First-principles data

At the mBJ level, CaZn2O3 in Immm, orthorhombic shows an electron effective mass m* of 0.41 m_e.
At the DFT (PBEsol) level, MgTa3Fe8 in R3m, rhombohedral shows an average DOS within approximately ±0.4 eV of the Fermi level of 1.020 states/eV per atom, a spin polarisation in the vicinity of the Fermi level of -11.04 % and a maximum site-projected spin moment of 1.613 Bohr magnetons.
At the PET-OMat-S (machine-learned potential) level, TaCrAl6 in P4/mmm, tetragonal (remark: without LO-TO splitting) shows a highest Γ-point phonon frequency of 371 1/cm.
At the r2SCAN meta-GGA level, Co3FeNi4 in Cm, monoclinic shows a magnetic moment of 1.39 μB/atom.
According to HISS, WCo4NiSi9 in R3m, rhombohedral (uniaxial strain ∥ [1-100]: -1.2%) has an average DOS within approximately ±0.4 eV of the Fermi level of 0.220 states/eV per atom.
At the HSE06+D3(BJ) level, Ag2S3 in R-3m, rhombohedral (at 7.5 GPa) shows an average DOS within approximately ±0.2 eV of the Fermi level of 0.260 states/eV per atom.
At the r2SCAN meta-GGA level, Ta2Se3 in P21/m, monoclinic (+1.5% (001) biaxial strain) shows a mean atomic volume of 20.8 Å³/atom.
At the DFT-LDA level, Pt5CoAl4 in P4/mmm shows an average DOS within approximately ±0.2 eV of the Fermi level of 0.732 states/eV per atom, a spin polarisation in the vicinity of the Fermi level of -45.16 % and a maximum site-projected spin moment of 1.717 Bohr magnetons.